Ti3SiC2 (space group P63/mmc); PBE0; elastic tensor component C33: 402 GPa; elastic tensor component C44: 174 GPa; elastic tensor component C66: 159 GPa
scheelite-type BaO₄W; r²SCAN+D3; elastic tensor component C33: 87.4 GPa; elastic tensor component C44: 29.4 GPa; elastic tensor component C66: 38.3 GPa